Simulation summary

With DFT (r2SCAN), we obtain for rhombohedral Pt2Rh6NiLa3 (space group R-3m) a reflectance (450 nm) of 56 %, a reflectance (550 nm) of 60 %, a reflectance (633 nm) of 63 % and a reflectance (650 nm) of 64 %.
With DFT (r2SCAN), we obtain for tetragonal ZnRu5V4 (space group P4/mmm) a reflectance (450 nm) of 64 %, a reflectance (550 nm) of 63 %, a reflectance (633 nm) of 62 % and a reflectance (650 nm) of 62 %.
Calculations on rhombohedral Y8GeP3Se4 (space group R-3m) with DFT (r2SCAN) yield a reflectance (450 nm) of 27 %, a reflectance (550 nm) of 25 %, a reflectance (633 nm) of 25 % and a reflectance (650 nm) of 25 %.
With DFT (r2SCAN), we obtain for LaRu2Zn2C (space group P4/mmm) a reflectance (450 nm) of 47 %, a reflectance (550 nm) of 49 %, a reflectance (633 nm) of 50 % and a reflectance (650 nm) of 51 %.
Calculations on tetragonal Au4AgBa5 (space group P4/mmm) with DFT (r2SCAN) yield a reflectance (450 nm) of 35 %, a reflectance (550 nm) of 34 %, a reflectance (633 nm) of 36 % and a reflectance (650 nm) of 38 %.
Calculations on monoclinic AlMg11Ba (space group C2/m) with DFT (r2SCAN) yield a reflectance (450 nm) of 81 %, a reflectance (550 nm) of 81 %, a reflectance (633 nm) of 81 % and a reflectance (650 nm) of 80 %.
With DFT (r2SCAN), we obtain for orthorhombic PtPdMo (space group Pnma) a reflectance (450 nm) of 64 %, a reflectance (550 nm) of 61 %, a reflectance (633 nm) of 61 % and a reflectance (650 nm) of 61 %.
Calculations on hexagonal Sn3Pd2Y3 (space group P-62m) with DFT (r2SCAN) yield a reflectance (450 nm) of 47 %, a reflectance (550 nm) of 47 %, a reflectance (633 nm) of 57 % and a reflectance (650 nm) of 58 %.
With DFT (r2SCAN), we obtain for tetragonal Al2PdSc3 (space group P4/mmm) a reflectance (450 nm) of 49 %, a reflectance (550 nm) of 57 %, a reflectance (633 nm) of 58 % and a reflectance (650 nm) of 58 %.
Calculations on Zr5Ru4Ag (space group P4/mmm) with DFT (r2SCAN) yield a reflectance (450 nm) of 45 %, a reflectance (550 nm) of 50 %, a reflectance (633 nm) of 53 % and a reflectance (650 nm) of 54 %.
Calculations on tetragonal AgPd9Zr2 (space group P4/mmm) with DFT (r2SCAN) yield a reflectance (450 nm) of 59 %, a reflectance (550 nm) of 65 %, a reflectance (633 nm) of 59 % and a reflectance (650 nm) of 58 %.
Calculations on monoclinic SnIn3Ir2Ba2 (space group Cm) with DFT (r2SCAN) yield a reflectance (450 nm) of 44 %, a reflectance (550 nm) of 46 %, a reflectance (633 nm) of 52 % and a reflectance (650 nm) of 53 %.
Calculations on tetragonal Au4Ag4Mg (space group I4/mmm) with DFT (r2SCAN) yield a reflectance (450 nm) of 53 %, a reflectance (550 nm) of 81 %, a reflectance (633 nm) of 89 % and a reflectance (650 nm) of 90 %.
Calculations on Sc6As2TeS3 (space group C2/m) with DFT (r2SCAN) yield a reflectance (450 nm) of 27 %, a reflectance (550 nm) of 28 %, a reflectance (633 nm) of 27 % and a reflectance (650 nm) of 27 %.
With DFT (r2SCAN), we obtain for tetragonal PdIr3Y4 (space group P4/mmm) a reflectance (450 nm) of 35 %, a reflectance (550 nm) of 48 %, a reflectance (633 nm) of 60 % and a reflectance (650 nm) of 62 %.
Calculations on orthorhombic RhLa2 (space group Pnma) with DFT (r2SCAN) yield a reflectance (450 nm) of 49 %, a reflectance (550 nm) of 51 %, a reflectance (633 nm) of 52 % and a reflectance (650 nm) of 51 %.
Calculations on Sc8As4S3 (space group C2/m) with DFT (r2SCAN) yield a reflectance (450 nm) of 32 %, a reflectance (550 nm) of 32 %, a reflectance (633 nm) of 23 % and a reflectance (650 nm) of 23 %.
Calculations on tetragonal PdRuLaSi2 (space group I-4m2) with DFT (r2SCAN) yield a reflectance (450 nm) of 42 %, a reflectance (550 nm) of 48 %, a reflectance (633 nm) of 54 % and a reflectance (650 nm) of 54 %.
Calculations on cubic AuNi4Tb (space group F-43m) with DFT (r2SCAN) yield a reflectance (450 nm) of 57 %, a reflectance (550 nm) of 65 %, a reflectance (633 nm) of 65 % and a reflectance (650 nm) of 65 %.
Calculations on tetragonal ZnAg2Sc3 (space group P4/mmm) with DFT (r2SCAN) yield a reflectance (450 nm) of 41 %, a reflectance (550 nm) of 38 %, a reflectance (633 nm) of 47 % and a reflectance (650 nm) of 49 %.
Calculations on Nb2IrAu (space group P4/mmm) with DFT (r2SCAN) yield a reflectance (450 nm) of 56 %, a reflectance (550 nm) of 57 %, a reflectance (633 nm) of 59 % and a reflectance (650 nm) of 60 %.
Calculations on orthorhombic W3V4Nb (space group Pmmm) with DFT (r2SCAN) yield a reflectance (450 nm) of 55 %, a reflectance (550 nm) of 57 %, a reflectance (633 nm) of 56 % and a reflectance (650 nm) of 55 %.
Calculations on CaLa2Cu2Zn2Si4 (space group Immm) with DFT (r2SCAN) yield a reflectance (450 nm) of 48 %, a reflectance (550 nm) of 52 %, a reflectance (633 nm) of 50 % and a reflectance (650 nm) of 49 %.
With DFT (r2SCAN), we obtain for Cu4ZnIn (space group F-43m) a reflectance (450 nm) of 67 %, a reflectance (550 nm) of 63 %, a reflectance (633 nm) of 70 % and a reflectance (650 nm) of 71 %.
With DFT (r2SCAN), we obtain for cubic GaPdIrSc (space group F-43m) a reflectance (450 nm) of 39 %, a reflectance (550 nm) of 42 %, a reflectance (633 nm) of 43 % and a reflectance (650 nm) of 45 %.
Calculations on monoclinic ZnAu6PtBa2 (space group C2/m) with DFT (r2SCAN) yield a reflectance (450 nm) of 47 %, a reflectance (550 nm) of 48 %, a reflectance (633 nm) of 48 % and a reflectance (650 nm) of 49 %.
Calculations on tetragonal Rh2CaSiP (space group I4mm) with DFT (r2SCAN) yield a reflectance (450 nm) of 36 %, a reflectance (550 nm) of 51 %, a reflectance (633 nm) of 53 % and a reflectance (650 nm) of 54 %.
With DFT (r2SCAN), we obtain for orthorhombic Ga4RhY (space group Pmma) a reflectance (450 nm) of 60 %, a reflectance (550 nm) of 59 %, a reflectance (633 nm) of 60 % and a reflectance (650 nm) of 60 %.
With DFT (r2SCAN), we obtain for La4ZnGaO (space group Cmcm) a reflectance (450 nm) of 55 %, a reflectance (550 nm) of 55 %, a reflectance (633 nm) of 56 % and a reflectance (650 nm) of 56 %.
With DFT (r2SCAN), we obtain for La6PtZn5 (space group Cmmm) a reflectance (450 nm) of 62 %, a reflectance (550 nm) of 62 %, a reflectance (633 nm) of 59 % and a reflectance (650 nm) of 58 %.
With DFT (r2SCAN), we obtain for tetragonal Co2LaC2 (space group I4/mmm) a reflectance (450 nm) of 48 %, a reflectance (550 nm) of 53 %, a reflectance (633 nm) of 54 % and a reflectance (650 nm) of 55 %.
With DFT (r2SCAN), we obtain for tetragonal AlCu2YSi (space group I4mm) a reflectance (450 nm) of 43 %, a reflectance (550 nm) of 45 %, a reflectance (633 nm) of 47 % and a reflectance (650 nm) of 48 %.